With r²SCAN, we obtain for the (1 0 3) facet of LaCu₂Ge₂ in No. 139 a surface energy per unit area of 1.0 J/m^2. With DFT (HSE06), we obtain for pyrophanite (manganese titanate) (start: HSE06) a HSE06 generalized Kohn–Sham gap underlying the G₀W₀ calculation of 3.58 eV. With DD-RSH-CAM with spin-orbit coupling, we obtain for zinc arsenate in No. 14 a calculated energy band gap of 6.7 eV. Calculations on BiInO₂ in No. 62 with r²SCAN+rVV10 yield a volume per atom of 17 A^3/atom. With r²SCAN+rVV10, we obtain for Ba₃Hg₃Bi₄ in No. 220 a D_calc of 9.21 g/cc, an E_compound − E_competing phases of -10 meV per atom, a cohesive energy of 2.65 eV/atom and a Fermi-level density of states of 0.03 per eV per atom. With r²SCAN, we obtain for the (20-1) surface of CsCu3S2 in C2/m a surface energy per unit area of 0.3 J/m^2. Calculations on KCdSb in No. 194 with HSE yield a calculated minimum vertical gap between the valence and conduction bands of 0.83 eV and a calculated fundamental gap including spin–orbit effects of 0.61 eV. Calculations on In₅Se₈ in No. 216 with r²SCAN+rVV10 yield a shear elastic modulus of 9 GPa and an elastic modulus (E) of 25 GPa. Calculations on BaSr₂(PO₄)₂ in No. 166 with r²SCAN yield a D_calc of 4.81 g/cc, an E_compound − E_competing phases of 13 meV per atom and a cohesive energy of 5.85 eV/atom. Calculations on Sm₂Cu₂Cd in No. 127 with r²SCAN+rVV10 yield a shear elastic modulus of 19 GPa and an elastic modulus (E) of 53 GPa. Calculations on the (0 1 3) facet of FeIr₂ in No. 71 with r²SCAN yield a surface energy per unit area of 2.2 J/m^2. Calculations on thallium tantalum selenide in No. 217 with r²SCAN yield a D_calc of 7.26 g/cc, an E_compound − E_competing phases of -61 meV per atom and a cohesive energy of 3.75 eV/atom.